SCAN0 gives high-pressure clinoenstatite (MgSiO3) (C2/c) (-2.25% biaxial strain in the (001) plane) a theoretical band gap of 7.89 eV. As measured, unstrained MgSiO3 (enstatite, Pbca) has a band gap of 8.8 eV (300 K, normal-incidence specular reflectance).

PET-OMat-S+D3(BJ) (machine-learned potential) predicts that ZrGeO$_4$ (zirconium orthogermanate) (I$\bar{4}$m2, #119) has a shear modulus (Hill average) of 49.67 GPa, a Young's modulus (Hill average) of 136.1 GPa, an elastic constant C11 of 293.9 GPa, an elastic constant C12 of 102.8 GPa, an elastic constant C13 of 134.8 GPa and an elastic constant C33 of 236.8 GPa.

r²SCAN gives ordered Ba$_{0.5}$Sr$_{0.25}$Ca$_{0.25}$S (Cmmm, #65) a mean distance from Ba to its 6 nearest neighbours of 3.094 Å.

r2SCAN+SOC gives scandium nitride (Sc$_3$N$_2$) (P$\bar{3}$m1, #164) a density of states within about 0.2 eV of the Fermi level of 0.321 states/eV per atom.

DFT-LDA gives MnCd$_4$Se$_2$Te$_3$ (Imm2, #44) (remark: not the ground state) a largest spin moment on one atom of 4.188 μB.

GGA-PBEsol predicts that Rb2Cs2ThO4 (C2/m) (remark: without LO-TO splitting) has a highest zone-center phonon of 495 cm⁻¹.

GGA-PBEsol predicts that strontium calcium oxide (SrCa$_2$O$_3$) (Immm, #71) has a formation energy of -2.77 eV per atom.

GGA-PBEsol gives potassium lanthanum niobium oxide (KLa$_2$NbO$_6$) (C2/m, #12) (+3% biaxial strain in the (010) plane) an energy relative to the unstrained cell of 15.64 meV/atom and a mean in-plane stress, positive in tension of 4.973 GPa.

LMBJ gives In$_2$SiGeO$_7$ (P2$_1$, #4) (remark: doubtful) a hole mass (harmonic mean over directions) of 3.140 m_e.

HISS gives Cr3Pd2 (Fmmm) a density of states within about 0.4 eV of the Fermi level of 0.658 states/eV per atom.

GW (G₀W₀@HSE06) gives AlAsO$_4$ (aluminum orthoarsenate) (Cmcm, #63) a theoretical band gap of 6.62 eV.

vdW-DF3-opt1 predicts that CuAgWS4 (I222) (remark: doubtful) has an electron effective mass of 0.71 electron masses.

r²SCAN gives ordered LuAl$_{0.5}$In$_{0.5}$O$_3$ (P2$_1$/c, #14) a formation energy of -3.18 eV per atom.

HSE gives the Ca-Pd-Al compound CaPdAl (P4/nmm, #129) a formation energy of -0.79 eV per atom.

SCAN predicts that ordered ScTe$_{0.5}$Se$_{0.5}$ (R$\bar{3}$m, #166) has a density of states within about 0.2 eV of the Fermi level of 0.538 states/eV per atom, a mean Fermi velocity of 3.267 10⁵ m/s and an energy relative to the P63/mmc structure of 59.45 meV/atom.

r²SCAN gives the Ti-Ni-Cu-Al compound TiNiCuAl (P$\bar{6}$m2, #187) (on the lattice of ZrNiCuAl) a mean distance to the nearest neighbour of 2.525 Å and a mean distance from the Ti site to its first shell of neighbours of 2.809 Å.